r2SCAN+rVV10 gives the reaction O-GaCl2* + Sb(SiMe3)3 → O-GaCl(Sb(SiMe3)2)* + SiMe3Cl (ligand swap with a co-reactant; following O-H* + GaCl3 → O-GaCl2* + HCl; the grafted Ga is bonded to one O and one OH of the surface) on low-cristobalite SiO2(101) with 4.9 single silanol groups per square nanometre (lateral cell area of 1.63 nm²) (remark: not checked against measurements) an activation barrier (from the adsorbed state) of 1.29 eV, a transition-state energy (relative to the separated reactants) of -0.15 eV and a reverse barrier (from the adsorbed products) of 1.08 eV.
r2SCAN+rVV10 predicts that the etch step (*Si)GeH2(OH) + H(g) → *Si• + GeH3(OH)(g) (H• breaking the last Ge-Si back bond, from the Ge side) on (111) surface of silicon with every outermost atom terminated by a single hydrogen atom (1.15 nm² slab model) (remark: this method missed its lab check on barriers; a lower path may exist; for an etchant aimed at that atom, though a free one may go elsewhere; semilocal DFT tends to lower or remove radicals' barriers) has an activation barrier (from the adsorbed state) of 0.06 eV, a transition-state energy (relative to the separated reactants) of -0.04 eV, a reverse barrier (from the adsorbed products) of 1.02 eV and an overall barrier (largest rise from any state to a later one, desorption included) of 0.26 eV.